Simulation summary

silver magnesium indium sulfide AgMg2InS4 (Pmn21); G₀W₀@r2SCAN, before the exciton; one-shot GW bandgap before subtracting the exciton binding energy 3.33 eV
zinc vanadium nitride Zn2VN3 (Cmc21); G₀W₀@r2SCAN, before the exciton; one-shot GW bandgap before subtracting the exciton binding energy 2.37 eV
gallium monosulfide (R-3m); G₀W₀@r2SCAN, before the exciton; one-shot GW bandgap before subtracting the exciton binding energy 2.85 eV
K3ThF7 (Cm); G₀W₀@r2SCAN, before the exciton; one-shot GW bandgap before subtracting the exciton binding energy 10.51 eV
KTaOBr4 (C2); G₀W₀@r2SCAN, before the exciton; one-shot GW bandgap before subtracting the exciton binding energy 4.36 eV
bismuth gallium oxide Bi2Ga4O9 (Pbam); G₀W₀@r2SCAN, before the exciton; one-shot GW bandgap before subtracting the exciton binding energy 4.94 eV
thallium titanium oxide Tl2Ti4O9 (C2/m); G₀W₀@r2SCAN, before the exciton; one-shot GW bandgap before subtracting the exciton binding energy 4.72 eV
magnesium mercury zinc sulfide Mg2HgZnS4 (I-42m); G₀W₀@r2SCAN, before the exciton; one-shot GW bandgap before subtracting the exciton binding energy 3.30 eV
LiBS3 (Pnma); G₀W₀@r2SCAN, before the exciton; one-shot GW bandgap before subtracting the exciton binding energy 2.98 eV
MgZn2Se3 (Cc); G₀W₀@r2SCAN, before the exciton; one-shot GW bandgap before subtracting the exciton binding energy 3.27 eV
potassium sodium thallium oxide K2NaTlO3 (P21/c); G₀W₀@r2SCAN, before the exciton; one-shot GW bandgap before subtracting the exciton binding energy 3.33 eV
Bi3AsTe6 (R3m); G₀W₀@r2SCAN, before the exciton; one-shot GW bandgap before subtracting the exciton binding energy 0.52 eV